DFT results

compound, space group, theory, cell volume per atom [Å³ per atom]
ThIr2Ge2, P4/nmm, r²SCAN, 18
RbMnBrCl2, R-3m, r²SCAN+U+rVV10, 28
SrLaCu3, Cmcm, r²SCAN, 24
MgCoB4, Pbam, r²SCAN, 8